CsTlI2 (R3m)
functional: TASK
calculated smallest direct gap: 4.927 eV

ZnBi2SnO6 (R3)
functional: LDA+U
calculated smallest direct gap: 3.219 eV